Task: estimate the DFT-r2SCAN result for an H atom (of a hydroxyl; nearest O at 0.989 and 1.70 Å; its O has Zn at 1.99 Å (which has 5 O), Ga at 2.01 Å (5 O), Zn at 2.25 Å (4 O)) at interstitial H (charge +1; as a hydroxyl; nearest metals Ga at 2.5 Å, Zn at 2.5 Å, Zn at 2.7 Å, Ga at 2.7 Å and Ga at 2.8 Å) in amorphous InGaZnO4 (remark: such values missed their lab check, which had only other elements; a learned potential made the glass; includes a lasting rearrangement of the glass).
Answer: quadrupole coupling C_Q of ²H 0.216 MHz and field-gradient asymmetry η 0.04